First-principles data

rev-vdW-DF2 predicts that InBi (P-6m2) has a mean Fermi velocity ⟨vF⟩ of 9.274 10⁵ m/s.

vdW-DF2 gives BaSrIrMg (R3m) (+2.4% biaxial (0001) strain at constant perpendicular cell length) (remark: doubtful) a mean Fermi velocity ⟨vF⟩ of 3.977 10⁵ m/s.

DFT (LDA) gives V₂PdLi (P4/mmm) (remark: doubtful) a mean Fermi velocity ⟨vF⟩ of 3.230 10⁵ m/s.

DFT (LDA) predicts that MgNbPt₂ (P4/mmm) (remark: doubtful) has a mean Fermi velocity ⟨vF⟩ of 5.728 10⁵ m/s.

DFT (LDA) predicts that Sr₃Ga (P4/mmm) (remark: doubtful) has a mean Fermi velocity ⟨vF⟩ of 3.157 10⁵ m/s.

OFR2 gives B2 IrAl (Pm-3m) (uniaxial strain ∥ [001]: +1.5%) (remark: doubtful) a mean Fermi velocity ⟨vF⟩ of 4.157 10⁵ m/s.

DFT-PBEsol gives RhCo₃ (P-6m2) a mean Fermi velocity ⟨vF⟩ of 2.906 10⁵ m/s, a spin polarization near the Fermi level of -22.79 % and a maximum atom-resolved spin moment of 1.724 μ_B.

DFT-PBEsol gives MnNi2Li (Fm-3m) a mean Fermi velocity ⟨vF⟩ of 2.893 10⁵ m/s, a spin polarization near the Fermi level of 16.37 %, a VRH shear modulus G of 62.55 GPa, an E_VRH of 162.1 GPa, a stiffness matrix element C11 of 173.3 GPa and a stiffness matrix element C12 of 111.8 GPa.